First-principles data

## Hf1 S6 V3 in R-3
DFT-PBEsol results
elastic constant C44: 48.46 GPa
highest zone-centre vibration of the computed cell: 432.8 cm⁻¹
Poisson's ratio (Hill average): 0.234
longitudinal speed of sound in a polycrystal: 4.879 km/s
transverse speed of sound in a polycrystal: 2.875 km/s
elastic Debye temperature: 359.9 K